We ran DFT (PBEsol) on the band of the bend of OH bonded to two Hf (the 2nd highest in wavenumber of 4 such; one mode per cell) at the reacting site after the step O-H* + Si(nPr)Cl3 → O-Si(nPr)Cl2* + HCl on hydroxylated monoclinic HfO2(-111), with 2.3 terminal OH and 2.3 bridging OH per nm² (1.3 nm² cell) (remark: not checked against measurements; the product may have lower forms) and found that its absolute IR intensity A per cell (E-field perpendicular to the surface) is 0.7 km/mol. We ran harmonic transition-state theory on rev-vdW-DF2 on the reaction Ru(cymene)(chd)* → Ru(chd)* + cymene* on Ru(10-15) precovered with 5.9 NH per nm² (1.69 nm² cell, chd: 1,3-cyclohexadiene, cymene: p-cymene) (remark: this method missed its lab check on clean surfaces' barriers; the barrier may be far too high, as the path may not begin at the reactant's lowest pose; the layer rearranges into a higher form than its reference, and a lower one may exist; the search may have missed a lower arrangement of the layer; may be too fast, as any rise to the separated fragments isn't counted) and found that its log10 of the reactive sticking probability at 300 °C, assuming no blocking by the layer is 0.0. We ran HSE06 on r2SCAN geometries on an O atom (bonded to 5 Zn; 2.94 Å from the defect) at interstitial H (charge -1; as H on metal; nearest metals Zn at 1.6 Å, In at 1.9 Å, Zn at 2.7 Å, Zn at 3.0 Å and Zn at 3.1 Å) in amorphous indium-zinc oxide (1:3 In:Zn) (remark: such values missed their lab check; a learned potential made the glass; usually not the lowest form at this charge) and found that its ¹⁷O NMR quadrupolar coupling parameter C_Q is 2.48 MHz. We ran HSE06 on r2SCAN geometries on an O atom (bonded to 2 In and 1 Zn at 1.94 to 2.11 Å) in non-crystalline In–Ga–Zn oxide with [In]:[Ga]:[Zn] = 5:1:6 (defect-free, quenched sample 6) (remark: such values missed their lab check; a learned potential made the glass) and found that its ¹⁷O NMR quadrupolar coupling parameter C_Q is 4.41 MHz. We ran a mean-field microkinetic model on RPBE//rev-vdW-DF2 (worse than guessing on published processes) on thermal ALD of Rh films on a Rh(100) substrate by alternating pulses of (EtCp)Rh(CHD) and O$_2$ (doses: 10 Pa for 2 s then 100 Pa for 10 s, with 5 s purges, chd: 1,3-cyclohexadiene) (remark: this model missed its lab check; the model has no sink for the precursor's carbon, so any that stays limits growth; saturation is unsure, as dense layers rebuild the surface; no growth of Rh, with solid RhO2 favoured; that may be false, as this functional puts deposition too far uphill) and found that its net Rh GPC at 100 °C is 0.00 atoms/nm². When the reaction Hf(NH2)F2* → Hf(NH)F2* + H* on Hf/N-terminated HfN(100) is calculated with harmonic transition-state theory on r2SCAN+rVV10//rev-vdW-DF2 (remark: the same calculation in rev-vdW-DF2 missed its lab check on barriers; the barrier may be too low, as DFT didn't follow the whole path), the log10(k$_1$/s⁻¹), forward step, T = 200 °C is 5.5, the log10(k$_1$/s⁻¹), forward step, T = 300 °C is 6.8, the log10(k$_1$/s⁻¹), forward step, T = 400 °C is 7.7 and the log10 of the reverse rate coefficient in s⁻¹ per surface site at 300 °C, for unit coverages of the reacting species is 2.2. When dissociation of adsorbed SiHCl$_3$ into SiCl$_3$* and H* on Si-terminated WSi$_2$(112) (tetragonal phase) bearing 4.8 CH$_3$ per nm² (1.24 nm² cell) is calculated with rev-vdW-DF2 (remark: the layer rearranges into a higher form than its reference, and a lower one may exist), the silicon-hydrogen distance in the activated complex (bond being broken) is 1.62 angstrom, the rigid-slab imaginary frequency at the first-order saddle point, given as a positive number is 189 cm⁻¹, the q$_{ads}$(TS), net Bader charge is -0.31 e and the ZPE difference between transition state and initial state is -0.09 eV. We ran DFT (r2SCAN) on an O atom (bonded to 2 In and 1 Ga; 2.82 Å from the defect) at an O vacancy holding one H (charge +1; as H on metal; the missing O was bonded to 2 In, 1 Ga and 1 Zn; nearest metals In at 2.0 Å, Zn at 2.1 Å, In at 2.4 Å, Ga at 3.0 Å and Ga at 3.3 Å) in non-crystalline In–Ga–Zn oxide with [In]:[Ga]:[Zn] = 1:3:2 (remark: not checked against measurements; a learned potential made the glass; without the cell's charged background, about 0.2 eV higher per unit of positive charge; with the core hole its sign may differ) and found that its ΔE$_B$(O 1s, initial state) with respect to the pristine-film O average is 0.17 eV and its ΔE$_B$(O 1s, initial state) with respect to the same site in the defect-free cell is 0.15 eV. We ran DFT (r2SCAN) on Al substituting for Si at the coincidence interface of tetragonal MoSi2(110) with Ru(0001) (substituting on the most open Si site, one solute atom per 1.24 nm², matched at 7:19 surface cells, rotated by 4.2°, Ru strained by 1.6% and 1.3%) (remark: not checked against measurements; an idealized interface, with no sites tried inside the Ru) and found that its ΔE$_{seg}$ from a substitutional site in bulk MoSi$_2$ (negative = attractive) is -0.03 eV. We ran B3LYP-D4/C-PCM on the transition state in the aqueous cleavage of the Si-Br bond of Si(SiH3)3-Br (a cluster model of silicon after a halogen's etch) by acid hydrolysis with H3O⁺ (no further explicit waters, etchant at 1 mol/L, direct path with no adduct; at this point: Si-O forms, Si-Br breaks and H transfer) and found that its length of the Si–Br bond to the leaving group is 3.334 angstrom, its modulus of the imaginary frequency ω$_i$ is 208 cm⁻¹, its incipient Si–O bond length is 2.576 angstrom and its angle between the forming bond and the leaving-group bond is 57 degrees. We ran BEEF-vdW on rev-vdW-DF2 geometries on an ordered monolayer of the amine C6H7N (R-NH2 → RNH2*, R = phenyl) on unpassivated tetragonal W$_2$N(001) slab with the β-Mo$_2$N structure (3.64 molecules per nm², 2 per cell) (remark: this kind of calculation missed its lab check; such changes were mostly too negative; a ring has leant over, and binds through its carbons) and found that its WF shift vs. uncoated substrate is -1.86 eV. We ran rev-vdW-DF2 on Al(CH$_3$CH(CH$_2$)CH$_3$)3 adsorbed on the Al-terminated NiAl(100) surface (remark: some starts fell apart, so it may be short-lived) and found that its shortest aluminum-aluminum bond from adsorbate to surface is 2.62 angstrom, its closest C(ads)–Al(surf) contact is 2.18 angstrom, its longest intra-adsorbate Al-C bond length is 2.28 angstrom, its d$_{max}$(C-C) within the adsorbate is 1.55 angstrom and its carbon–hydrogen bond length in the adsorbate is 1.14 angstrom. When an O atom (bonded to 2 Ga and 1 Zn; 2.91 Å from the defect) at an O vacancy with one H 3.9 Å away (charge -1; as H on metal; the missing O was bonded to 2 Ga and 2 Zn; the metals nearest to the vacant site are Ga at 1.4 Å, Ga at 1.7 Å, Ga at 2.1 Å, Ga at 3.0 Å and Ga at 3.6 Å) in amorphous Ga-Zn oxide (Ga:Zn = 5:1) is calculated with LAK on r2SCAN geometries (remark: such values missed their lab check; a learned potential made the glass; metals trap two of the electrons), the ¹⁷O NMR quadrupolar coupling parameter C_Q is 3.83 MHz. We ran r2SCAN+rVV10//rev-vdW-DF2 on the reaction AlH(iPr-amd)* → Al(iPr-amd)* + H* on Co(0001) (iPr-amd: N,N'-diisopropylacetamidinate) (remark: this method puts whole depositions too far uphill; its magnetic state may differ from rev-vdW-DF2's) and found that its energy of reaction with all species adsorbed separately is -1.18 eV. We ran r2SCAN-D4/SMD//B3LYP-D4 on the oxidation of the Si-C linkage of SiF$_3$-CH$_2$SiH$_3$ (a SiC or SiCO cluster model) by H$_2$SO$_5$ in aqueous solution (3 further explicit waters, etchant at 1 mol/L, its parts already together, multistep oxidation) (remark: this method missed its lab check; the change with temperature is unreliable; B3LYP-D4 and ωB97M-V disagree, so the saddle may be misplaced) and found that its base-10 logarithm of the per-bond Eyring rate in s⁻¹ at 80 °C and a pre-associated etchant concentration of 1 mol L⁻¹ is -1.6 and its base-10 logarithm of the per-bond Eyring rate in s⁻¹ at 130 °C and a pre-associated etchant concentration of 1 mol L⁻¹ is -1.0. When the complex formed by Ga replacing Hf and a vacant O site ($\mathrm{Ga_{Hf}}$–$\mathrm{Va_{O}}$) in ordered Hf$_{0.5}$Zr$_{0.5}$O$_2$ [#7] (polar orthorhombic phase, Hf and Zr in alternate (001) planes, charge +2, spin 1/2, on the O site with 2 Hf and 1 Zr at a mean 2.11 Å, about C1 symmetry, nucleus: Ga with 5 O at 1.88 to 2.12 Å, part of the defect, 2.01 Å from the atom with the most spin) is calculated with r2SCAN on HSE06 geometries (remark: the isotropic part lacks core polarization; in a test radical the isotropic part was over 25% off the all-electron value), the isotropic hyperfine parameter a(⁶⁹Ga) is -65.6 MHz and the axial hyperfine coupling constant b of ⁶⁹Ga (with A∥ = a + 2b) is -1.24 MHz. We ran r2SCAN+rVV10 on the band of the wag of NH2 bonded to Hf and Si (mixed with the twist of NH2 bonded to Hf and Si; antisymmetric Si-N stretch of N bonded to Hf and two Si; the 2nd highest in wavenumber of 4 such; one mode per cell) at the reacting site after the step N-H* + HfI4 → N-HfI3* + HI on β-Si3N4(0001) with 6.0 NH2 and 6.0 NH per nm² (1.5 nm² cell) (remark: not checked against measurements; the product may have lower forms) and found that its absolute IR intensity A per cell (E-field perpendicular to the surface) is 1.2 km/mol. We ran ωB97M-V//ωB97X-D3(BJ) on gaseous MgH(NiPr2) (name: (diisopropylamido)hydridomagnesium) (remark: not checked against measurements; the ion is at best metastable) and found that its EA_ad is -0.09 eV and its anion VDE is 0.70 eV. We ran rev-vdW-DF2 on the band of the O-H stretch of weakly hydrogen-bonded OH bonded to Hf and Si (one mode per cell) at the reacting site after the step O-HfBr3* + H2S → O-HfBr2(SH)* + HBr (earlier: HfBr4 binds at O-H and loses Br as HBr) on α-cristobalite SiO2(101) with 4.9 single silanols per nm² (1.6 nm² cell) (remark: such values missed their lab check in r2SCAN+rVV10; the product may have lower forms) and found that its harmonic frequency is 3452 cm⁻¹. We ran RPBE on r2SCAN geometries on an interstitial Sc atom ($\mathrm{Sc_{i}}$) in Ta$_5$N$_6$ [#193] (remark: not checked against measurements) and found that its dissolution energy of Sc, referenced to bulk Sc is -0.92 eV. When SnS$_2$ [#164] (1T polytype, in shear on (0001) along [-1100], other stresses relaxed) is calculated with r2SCAN+rVV10 (remark: the indices depend on the axes' setting, which may be turned 180° about c from the usual one), the bond distance r_Sn–S (bond with the largest elongation, shear strain 0%) is 2.572 angstrom, the bond distance r_Sn–S (bond with the largest elongation, shear strain 1.4%) is 2.574 angstrom, the bond distance r_Sn–S (bond with the largest elongation, shear strain 3.5%) is 2.575 angstrom, the bond distance r_Sn–S (bond with the largest elongation, shear strain 7%) is 2.578 angstrom, the bond distance r_Sn–S (bond with the largest elongation, shear strain 8.8%) is 2.579 angstrom and the bond distance r_Sn–S (bond with the largest elongation, shear strain 10.5%) is 2.580 angstrom. When a Ga atom (bonded to 3 N at 1.97 to 2.02 Å; 1.9 Å from the defect's centre; 3.4 Å into the Al0.25Ga0.75N from the interface at the Ga face (0001) of Al0.25Ga0.75N) at an N vacancy (charge 0; spin moment 1 μB; 4.0 Å into the Al0.25Ga0.75N from the interface at the Ga face (0001) of Al0.25Ga0.75N) in a stack of Al$_2$O$_3$/Al$_{0.25}$Ga$_{0.75}$N(0001) interface is calculated with r2SCAN ΔSCF on HSE06 geometries (remark: atoms' shifts narrowly missed their lab check; one small model of the interface; the glass has partly ordered; the mean of any spin-split line), the shift in the gallium 2p core-electron binding energy from its mean inside the pristine Al$_{0.25}$Ga$_{0.75}$N is -0.30 eV. We ran LC-ωPBE on a threefold-coordinated Si atom with one dangling bond and three Si neighbours, near the interface between SiO$_2$ and Si(001) (model no. 3) (0.8 Å into the Si from interface 2, total charge 0, reaction: Si• + H2O → Si-OH + H) (remark: one path at one site in one model; the bonds that change differ from those named; the released atom ends up bonded, not free; not checked against measurements) and found that its E$_{TS}$ relative to neutral DB + H$_2$O(g) is 1.28 eV. When the aqueous cleavage of the Ge-Si bond of GeH2(SiH3)-SiH3 (a cluster model of SiGe) by OH⁻ (2 further explicit waters, etchant at 1 mol/L, direct path with no adduct) is calculated with r2SCAN-D4/SMD//B3LYP-D4 (remark: this method missed its lab check), the free energy of the pre-reaction complex with respect to the isolated reactants at 25 °C is 27.2 kJ mol⁻¹, the G(TS1) − G(separated reactants) for Ge-O formation and Ge-Si cleavage at 25 °C is 103.3 kJ mol⁻¹, the free energy at 25 °C of the bond-cleaved intermediate with a new group on the centre, relative to the isolated reactants is 96.0 kJ mol⁻¹, the TS2 free energy referenced to the free reactants (H-transfer step, T = 25 °C) is 92.6 kJ mol⁻¹ and the relative free energy of the product complex (PC) at 25 °C, with the sum of the isolated reactants set to zero is 28.0 kJ mol⁻¹. When Te_Ge at the 90° Shockley partial in Ge [#227] (Burgers vector 1/6⟨112⟩, line along ⟨110⟩, glide plane (111), core structure: glide set, with the double-period reconstruction, one defect per 16.1 Å of line) is calculated with dielectric-dependent r2SCAN hybrid on r2SCAN geometries (remark: the same calculation in r2SCAN missed its lab check in Si; an electronic state is unsure), the dislocation binding energy with the Fermi level at the middle of the band gap, positive if attractive, defect charge +2 in the bulk and +1 at the dislocation core is 0.80 eV. When an O atom (bonded to 3 In; 2.80 Å from the defect) at an O vacancy holding two H (charge 0; as two H on metals; the missing O was bonded to 2 Ga and 1 Zn; nearest metals Ga at 1.6 Å, Ga at 2.1 Å, Zn at 2.1 Å, Ga at 3.2 Å and In at 3.5 Å) in non-crystalline In–Ga–Zn oxide with [In]:[Ga]:[Zn] = 10:1:1 is calculated with HSE06 on r2SCAN geometries (remark: such values missed their lab check; a learned potential made the glass; includes a lasting rearrangement of the glass), the ¹⁷O NMR quadrupolar coupling parameter C_Q is 2.88 MHz. When the etch step (*Si)2(*SiBr)SiBr + NH3(g) → (*Si)2(*SiBr)Si(NH2) + HBr(g) (NH3 replacing Br) on Si(100)-(2×1):Br with one Br per dimer atom (1.18 nm² cell) is calculated with transition-state theory on rev-vdW-DF2//r2SCAN+rVV10 (remark: r2SCAN+rVV10 missed its lab check on barriers; the products lie above the transition state), the log10 reaction rate (s⁻¹ per free site, from gas, 1 Torr, 25 °C) is -0.7, the log10 reaction rate (s⁻¹ per free site, from gas, 1 Torr, 250 °C) is 0.6, the log10 reaction rate (s⁻¹ per free site, from gas, 1 Torr, 600 °C) is 1.4, the base-10 logarithm of the first-order rate constant in s⁻¹ for reaction of the adsorbed reactant at 25 °C is 5.3 and the base-10 logarithm of the first-order rate constant in s⁻¹ for reaction of the adsorbed reactant at 250 °C is 7.3. We ran TASK on N on O's site near the interface of amorphous HfO2 on amorphous InGa3Zn2O8 (0.6 Å into the amorphous InGa3Zn2O8 from interface 1, at a site bonded to 1 Ga + 1 Hf + 1 Zn) (remark: one site in one model; includes a wider rearrangement of the stack; not converged with the cell's size; an unsure charge correction; the same calculation in HSE06 missed its lab check) and found that its Fermi level above the amorphous InGa$_3$Zn$_2$O$_8$ VBM at which charge states +5 and +3 have equal formation energy is 1.71 eV. We ran rev-vdW-DF2 on the dissociation of adsorbed Ir(CH$_2$CHCH$_2$)(CO)$_3$ into adsorbed Ir(CH$_2$CCH$_2$)(CO)$_3$ and H on H-precovered Ir(211) (5.5 H atoms per nm²) (1.82 nm² cell) (remark: this method missed its lab check on clean surfaces' barriers) and found that its E$_{TS}$ relative to the gas-phase reactant is -2.85 eV and its change in apparent activation energy relative to the clean surface, both measured from the gas phase is 1.09 eV. When Hf on Zr's site next to Ti on Zr's site in monoclinic ZrO2 [P21/c] (charge -1, spin 1/2, about C1 symmetry, nucleus: Zr with 7 O at 2.06 to 2.29 Å, 3.43 Å from the atom with the most spin) is calculated with PBEsol on HSE06 geometries (remark: hardly checked against measurements for such a metal; the isotropic part lacks core polarization), the Zr-91 spin-dipolar hyperfine constant A$_{dip}$ (A∥ = A$_{iso}$ + 2A_dip) is -0.36 MHz. When InGaZnO4 (R3m) with Nb on 4% of the Ga sites (4.9×10²⁰ cm⁻³) (crystal with Ga and Zn in separate layers, periodic array of neutral dopants, at the undoped r2SCAN lattice, site symmetry m, no spin-orbit coupling) is calculated with DFT (r2SCAN) (remark: not checked against measurements), the centroid of the second-lowest Nb d resonance in the conduction band, measured from the valence band maximum is 3.91 eV, the onset of the second-lowest Nb d-derived conduction-band level above the VBM is 3.78 eV, the E$_{top}$(second-lowest Nb d level, in CB) − E$_{VBM}$ is 4.08 eV, the fractional occupation of the second-lowest Nb d level in the CB is 0.0 % and the Nb weight of the second-lowest Nb d level in the CB is 51 %. We ran PBE0-D3(BJ)//ωB97X-D3(BJ) on the gas-phase proton-transfer reaction GeHI$_3$ + HI → GeI$_4$ + H$_2$ and found that its Δ$_r$H(298 K) is -64.7 kJ mol⁻¹.